{"formula": "O2I", "sg": "P21/c", "case": "neutral O vacancy (site 4 of 4), 24-atom cell, O-rich", "xc": "r²SCAN+D4", "E_form [eV]": 1.23}